We ran Meep, on r²SCAN with the gap of HSE06 on SrPbTi2O6 (Fm-3m, cubic) and found that its wire-grid extinction ratio (ER) at λ = 248 nm is 31.1 dB and its WGP transmission T (λ = 248 nm) is 34 %. We ran Meep, on r²SCAN on IrO3 (R-3c) and found that its wire-grid extinction ratio (ER) at λ = 248 nm is 16.5 dB and its WGP transmission T (λ = 248 nm) is 44 %. When Tl2Ti2O7 (P212121, orthorhombic) (gap: G0W0, wavelength: 248, period: 100, width: 30, height: 150) is calculated with Meep, on r²SCAN with the gap of G0W0 from r²SCAN, the wire-grid extinction ratio (ER) at λ = 248 nm is 43.9 dB and the WGP transmission T (λ = 248 nm) is 43 %. We ran Meep, on r²SCAN on Zr10Al9C16 (P63/mmc) (remark: a lower bound) and found that its wire-grid extinction ratio (ER) at λ = 248 nm is 66.1 dB. When InTiNbO6 (P42nm, tetragonal) is calculated with Meep, on r²SCAN with the gap of HSE06, the wire-grid extinction ratio (ER) at λ = 248 nm is 25.5 dB and the WGP transmission T (λ = 248 nm) is 42 %. We ran Meep, on r²SCAN on Mg4ReRu3B16 (Pm) and found that its wire-grid extinction ratio (ER) at λ = 248 nm is 37.9 dB and its WGP transmission T (λ = 248 nm) is 43 %. When Nb7Si2N10 (P63/mmc, hexagonal) (gap: HSE06, wavelength: 248, period: 100, width: 30, height: 150) is calculated with an index that was given by hand (remark: with an index that was given by hand), the wire-grid extinction ratio (ER) at λ = 248 nm is 43.3 dB, the WGP transmission T (λ = 248 nm) is 41 %, the Re(ñ) of the film at 248 nm is 2.78 and the extinction coefficient κ of the film at a wavelength of 248 nm is 1.90. When NpO3 (R-3c) is calculated with Meep, on r²SCAN with the gap of HSE06, the wire-grid extinction ratio (ER) at λ = 248 nm is 20.5 dB and the WGP transmission T (λ = 248 nm) is 48 %. We ran Meep, on r²SCAN on MgV2N3 (P63/mcm, hexagonal) and found that its wire-grid extinction ratio (ER) at λ = 248 nm is 40.6 dB and its WGP transmission T (λ = 248 nm) is 42 %. When KNbN2 (I-42d) (gap: HSE06, wavelength: 248, period: 100, width: 30, height: 150) is calculated with Meep, on r²SCAN with the gap of HSE06, the wire-grid extinction ratio (ER) at λ = 248 nm is 19.9 dB and the WGP transmission T (λ = 248 nm) is 44 %. We ran Meep, on r²SCAN with the gap of HSE06 on Li14Mg4Cd2ZnSi7Te28 (I-4, tetragonal) (gap: HSE06, wavelength: 248, period: 100, width: 30, height: 150) (remark: a lower bound) and found that its wire-grid extinction ratio (ER) at λ = 248 nm is 66.1 dB. When Bi2Ti2O7 (I-42d, tetragonal) is calculated with Meep, on r²SCAN with the gap of HSE06, the wire-grid extinction ratio (ER) at λ = 248 nm is 45.4 dB and the WGP transmission T (λ = 248 nm) is 37 %.